Compound & Symmetry & System & Theory & Remark & Result \\
\hline
bare amorphous Al2O3 & - & one impact of a neutral 15 eV Ar atom, normal incidence, impact line 0.79 Å from an O atom 0.6 Å below the top and 0.88 Å from an Al atom 1.2 Å below the top, slab at 0 K & r2SCAN & not checked against measurements; one trajectory, not a mean; a learned potential made the glass & lasting energy change (of the relaxed slab and whatever left it, at rest, over the untouched slab and the free projectile) 1.44 eV \\
Ta & P42/mnm & interstitial Cr & RPBE on r2SCAN geometries & not checked against measurements & solution energy (against bulk Cr) 2.46 eV \\
hexagonal vanadium nitride & P-6m2 & Au impurity, chemical potentials bounded by the elemental phases or spontaneous vacancy formation, competing compounds not considered & r2SCAN & this method missed its lab check; this route is in doubt & equilibrium activation energy of diffusion by V vacancies, from its most stable site (V-rich) 6.81 eV; equilibrium activation energy of diffusion by N vacancies, from its most stable site (V-rich) 5.03 eV; equilibrium activation energy of diffusion by V vacancies, from its most stable site (N-rich) 4.10 eV; equilibrium activation energy of diffusion by N vacancies, from its most stable site (N-rich) 13.16 eV \\
initially bare Si0.5Ge0.5(100), with buckled dimers (p(2×2)), after adsorbing 8.2 Cl per nm² & - & reaction 1/2 Cl2(g) → Cl(surface), 1.23 nm² cell & RPBE//r2SCAN+rVV10 & r2SCAN+rVV10 missed its lab check on metals; a rebuilt layer, which a real surface needn't reach; one random arrangement of the alloy & mean reaction energy (from zero up to this coverage) -1.84 eV; mean reaction energy (from 6.5 per nm² up to this coverage) -1.16 eV \\
amorphous SiO2 with 4.1 OH per nm² & - & band of the O-H stretch of hydrogen-bonded OH bonded to Si (the 2nd highest in wavenumber of 3 such; one mode per cell) at the reacting site after the step O-H* + SiMe3(NEt2) → O-SiMe2(NEt2)* + CH4, 1.5 nm² cell & r2SCAN+rVV10 & not checked against measurements; one small patch, and a learned potential made the glass; the product may have lower forms & infrared intensity (per cell, field normal to the surface) 0.0 km/mol \\
gaseous WOS & - & name: oxosulfidotungsten & G0W0@ωB97X-D3(BJ)//ωB97X-D3(BJ) & not checked against measurements; a ground state's spin is unsure; spin-contaminated & binding energy of occupied level 7 (counted from the highest, with levels of like energy grouped) 20.8 eV; binding energy of occupied level 8 (counted from the highest, with levels of like energy grouped) 28.4 eV \\
AlN(10-10), with one OH on each top Al and one H on each top N & - & band of the O-H stretch of weakly hydrogen-bonded OH bonded to Al (one mode per cell) at the reacting site after the step O-H* + Hf(NMe2)4 → O-Hf(NMe2)3* + HNMe2, 0.9 nm² cell & r2SCAN+rVV10 & noisy force constants; the product may have lower forms & Cartesian force constant between the bond's two atoms (along the bond) 49.6 eV/Å² \\
amorphous In-Ga-Zn oxide (In:Ga:Zn = 3:2:1) & - & Ga atom (bonded to 4 O; 3.78 Å from the defect) at an O vacancy holding two H (charge +2; as one H on metal and a hydroxyl; the missing O was bonded to 1 In, 1 Ga and 1 Zn; nearest metals Zn at 1.9 Å, Ga at 1.9 Å, In at 2.3 Å, Ga at 3.3 Å and In at 3.7 Å) & r2SCAN & not checked against measurements; a learned potential made the glass; without the cell's charged background, about 0.2 eV higher per unit of positive charge; with the core hole its sign may differ & initial-state Ga 1s binding-energy shift (relative to its element's mean in the defect-free film) 0.41 eV; initial-state Ga 1s binding-energy shift (relative to the same atom without the defect) 0.02 eV \\
orthorhombic silicon carbodiimide nitride & Aea2 & boron at an interstitial site (B_i) & DD-RSH-CAM & a lower state may be missing; a charge may not be stable; this method missed its lab check on levels & relaxation energy (hole capture at charge 0) 2.60 eV \\
cubic ruthenium monosilicide & Pm-3m & vacancy-mediated manganese diffusion, Si-site substitutional–vacancy pair, vacancy also on the Si site & PBEsol on r2SCAN geometries & not checked against measurements; activation energies built on it missed their lab check & migration barrier (in all three dimensions) 3.28 eV; top of the highest hop in which the guest moves (above the lowest guest-vacancy pair) 3.28 eV \\
rhombohedral LaAlO3 & R-3c & interstitial As & G₀W₀@r2SCAN + r2SCAN relaxation energies & a lower state may be missing; the guest may have taken a host atom's site; r2SCAN misplaces the host's 4f levels; an unsure finite-size correction; the host's gap may be too narrow; not converged with the cell's size; not checked against measurements & transition level above valence band (+5/+3) 1.69 eV \\
aqueous reaction [BF3(OSiH3)]⁻ + H2O → [BF3(OH)]⁻ + SiH3(OH) & - & in pure water, 1 M undissociated molecules, continuum solvation only & ωB97M-V/SMD//B3LYP-D4 & checked against only a few measurements & Gibbs energy of reaction at 25 °C 2.9 kJ/mol; electronic energy of reaction 17.3 kJ/mol \\
α-gallium oxide & - & silicon atom occupying an oxygen lattice site (Si_O) & r2SCAN & may be far off, from a poor partition & Bader charge of the Si atom (defect charge +4) 3.32 e \\
Si(100)-(2×1):Br with Br–Si–Si–Br dimers & - & C atom (in C2H6Ga; bonded to 3 H and Ga; one of 2 alike) of reacted GaMe3 (split into C2H6BrGa (with Br from the slab, with no bond to the surface) and CH3 (on Si)), at a coverage of 0.85/nm² & HSE06 ΔSCF on r2SCAN+rVV10 geometries & its lab check passed, but had no case like this; other products may be lower & core-level C 1s binding energy (from the vacuum level of the adsorbate-free surface, calibrated to one measured line) 289.09 eV \\
ordered Hf0.5Zr0.5O2 & Pc & tantalum-gallium pair (Ta_Hf–Ga_Hf), polar orthorhombic phase, Hf and Zr in alternate (001) planes, charge -1, spin 1/2, about C1 symmetry, nucleus: Ta with 7 O at 1.98 to 2.33 Å, part of the defect and with the most spin & HSE06 & - & net spin on the atom (in its Voronoi cell) 0.696 electrons; net s spin on the atom (in its PAW sphere) 0.087 electrons; net p spin on the atom (in its PAW sphere) 0.001 electrons; net d spin on the atom (in its PAW sphere) 0.691 electrons; net f spin on the atom (in its PAW sphere) 0.001 electrons \\
amorphous oxide with a metal composition of In:Ga:Zn = 2:1:1 & - & O atom (of a hydroxyl; neighbours In at 2.13 Å (which has 4 O), In at 2.39 Å (6 O), In at 2.57 Å (6 O); H at 0.968 Å; 0.97 Å from the defect) at interstitial H (charge +1; as a hydroxyl; nearest metals In at 2.6 Å, In at 2.8 Å, In at 2.8 Å, In at 3.0 Å and Ga at 3.1 Å) & r2SCAN with a full core hole & such values missed their lab check; a learned potential made the glass & shift of the onset of the O K-edge absorption (relative to the same atom without the defect) 1.99 eV; shift of the centroid of the O K-edge absorption (relative to the same atom without the defect) 0.71 eV \\
Al(CH3)3* → Al(CH3)2* + CH3* over Rh(111) precovered with acetylacetonate at 1.9 nm⁻² & - & 1.57 nm² cell, acac: acetylacetonate & RPBE//rev-vdW-DF2 & the clean surface's cell may differ in width & energy of the transition state less that on the clean surface, both relative to the gas 0.80 eV \\
hydroxylated m-HfO2(-111) slab with 2.3 singly coordinated and 2.3 bridge-bonded OH groups per nm² of surface & - & Cl atom (in Cl5W; bonded to W; Cl-W 2.28 Å; one of 2 alike) of reacted WCl6 (split into Cl5W (on Hf and O) and Cl (on Hf)), at a coverage of 0.76/nm² & HSE06 ΔSCF on r2SCAN+rVV10 geometries & its lab check passed, but had no case like this; other products may be lower; less sure, as electrons probably drifted into a level that the hole pulls down & core-level Cl 2p3/2 binding energy (from the vacuum level of the adsorbate-free surface, calibrated to one measured line) 204.50 eV \\
polar o-phase (Pca21) ZrO2 (111) film with 6 layers of metal ions and vacuum on both sides & - & polar axis c, with 1 × (OH⁻ added on the positive face and H⁺ added on the negative face), doped with 1 Ge for Zr per 46 Å² cell, dopants in the outermost cation layer at the polarization's negative face & r2SCAN+rVV10 & this method missed its lab check; includes a lasting rearrangement of the host & segregation energy from the film's middle (negative if favorable) -0.516 eV per Ge \\
hexagonal zinc oxide & P6_3mc & wurtzite, equibiaxial tensile strain in the (10-10) plane, out-of-plane stress relaxed & RPBE & - & mean in-plane true stress (at 0.8% biaxial strain) 1.39 GPa; mean in-plane true stress (at 2% biaxial strain) 3.49 GPa; mean in-plane true stress (at 4% biaxial strain) 6.85 GPa; mean in-plane true stress (at 6% biaxial strain) 9.98 GPa; mean in-plane true stress (at 8% biaxial strain) 12.7 GPa; mean in-plane true stress (at 10% biaxial strain) 15.0 GPa \\
hexagonal niobium disilicide & P6_222 & zirconium atom occupying a silicon lattice site (Zr_Si) & optB86b-vdW on r2SCAN geometries & not checked against measurements & solution energy (against bulk Zr and bulk Si) 1.75 eV \\
cubic potassium tantalate & Pm-3m & cubic perovskite phase, loaded in tension along [111] under uniaxial-stress conditions & r2SCAN & run without spin, though a magnetic state lies lower at the highest stress; past the first instability in r2SCAN & true tensile stress (at 45% tensile strain) 76.2 GPa; true tensile stress (at 47.5% tensile strain) 76.7 GPa; true tensile stress (at 50% tensile strain) 76.9 GPa; true tensile stress (at 52.5% tensile strain) 76.6 GPa; true tensile stress (at 55% tensile strain) 75.8 GPa; true tensile stress (at 57.5% tensile strain) 75.2 GPa \\
hexagonal niobium diboride & P6/mmm & gallium at an interstitial site (Ga_i) & optB86b-vdW on r2SCAN geometries & not checked against measurements; it pushes an atom of B off its site & solution energy (against bulk Ga) 8.16 eV \\
the reaction WCl6* → WCl5* + Cl* on Si-terminated tetragonal WSi2(112) precovered with 14.5 Si per nm² & - & 1.24 nm² cell & harmonic transition-state theory on rev-vdW-DF2 & this method missed its lab check on clean surfaces' barriers; the layer rearranges into a lower form than its reference; an adsorbed state may be short-lived; the search may have missed a lower arrangement of the layer & log10 of the forward rate constant in s⁻¹ (200 °C) 11.7; log10 of the forward rate constant in s⁻¹ (300 °C) 11.9; log10 of the forward rate constant in s⁻¹ (400 °C) 12.0 \\
the reaction AlI3* → AlI2* + I* on Al/Ni-terminated NiAl(110) precovered with 2.4 acac per nm² & - & 1.64 nm² cell, acac: acetylacetonate & rev-vdW-DF2 & this method missed its lab check on clean surfaces' barriers; the saddle has no imaginary mode on a rigid slab; DFT didn't follow the whole path & energy of the transition state relative to the gas-phase reactant -1.52 eV \\
gaseous Si(allyl)(OMe)3 & - & name: (allyl)trimethoxysilane & binary-encounter-Bethe (BEB) theory on G0W0 levels//ωB97X-D3(BJ) & not checked against measurements & total electron-impact ionization cross section at 10 eV 0.0933 Å²; total electron-impact ionization cross section at 12 eV 0.678 Å²; total electron-impact ionization cross section at 15 eV 2.80 Å²; total electron-impact ionization cross section at 20 eV 8.02 Å²; total electron-impact ionization cross section at 30 eV 16.1 Å²; total electron-impact ionization cross section at 50 eV 23.2 Å² \\
H-passivated 4H-SiC(000-1), one H per surface C, after H→I exchange of 9.2 atoms per nm² & - & 0.98 nm² supercell & HSE06//r2SCAN+rVV10 & on the hexagonally stacked one of this polytype's two terraces; r2SCAN+rVV10 missed its lab check on level shifts; this coverage is unstable against its neighbours, or a lower structure was missed & highest occupied level of the slab's upper half (relative to vacuum) -4.17 eV; lowest unoccupied level of the slab's upper half (relative to vacuum) -2.67 eV \\
clean Si(001)-(2×1) under +1.5% biaxial strain & - & reaction Bi (second layer) + Si (top layer) → Bi (top layer) + Si (second layer) (direct exchange between the top two layers; the two bonded atoms swap places directly, with no adatom or vacancy to help), 2.44 nm² supercell & HSE06-D3(BJ)//r2SCAN+rVV10 & not checked against measurements; a bare dimer is flat rather than buckled in some state; its electronic state is in doubt; on this stretched face a flat dimer may be lower & activation barrier (from an intermediate) 0.92 eV; reverse barrier 2.03 eV \\
amorphous In-Ga mixed oxide with a molar In-to-Ga ratio of 1:1 & - & O atom (bonded to 1 In and 2 Ga; 3.09 Å from the defect) at an O vacancy holding one H (charge +1; as H on metal; the missing O was bonded to 3 Ga; nearest metals Ga at 1.7 Å, Ga at 2.0 Å, Ga at 2.3 Å, Ga at 3.3 Å and In at 3.5 Å) & HSE06 on r2SCAN geometries & such values missed their lab check; a learned potential made the glass & quadrupole coupling C_Q of ¹⁷O 5.51 MHz \\
aqueous conversion of [Sn(C3H4N2)2(H2O)3]²⁺ (roughly square pyramidal, singlet, ligand bound by 2 ring N, protonated at ring N ×2) to [Sn(C3H4N2)2(H2O)]²⁺ (trigonal pyramidal, singlet, ligand bound by 2 ring N, protonated at ring N ×2) & - & balanced by liquid water; ligand, in any protonation state: pyrazole & PBE0-D3(BJ)/SMD//B3LYP-D4 with no outer waters & not checked against measurements & standard Gibbs energy change at 25 °C -1.0 kJ/mol \\
clean (001) face of TiSi2 in the C54 structure & - & N atom (in C2H6N; bonded to 2 C, and to Ti of the surface) of reacted ZrCp(NMe2)3 (split into C9H17N2Zr (on Si and Ti) and C2H6N (on Ti)), at a coverage of 0.64/nm² & PBEsol ΔSCF on r2SCAN+rVV10 geometries & not checked against measurements; the thin slab distorts; the surface is metastable, as it has a lower form; other products may be lower & core-level N 1s binding-energy shift (relative to N bonded to 2 C and Zr in gaseous ZrCp(NMe2)3, a mean over 3 such atoms, after adding the adsorbate-free surface's work function) -1.12 eV \\
Cl substituting for Al at the coincidence interface of Al3Sc(111) with N-terminated wurtzite AlN(000-1) & - & area per solute 1.16 nm², supercell with 4:13 surface cells, rotation angle 13.9°, in-plane strains in AlN of 3.2% and 3.2% & RPBE & the same calculation in r2SCAN missed its lab check; an idealized interface, with no sites tried inside the AlN; the conductor would break within itself first; the fracture surfaces are metastable; includes a transfer of charge that parted faces wouldn't have & Rice-Wang change in the work of separation per solute atom (negative if embrittling) (solute on the AlN fracture surface) -0.45 eV \\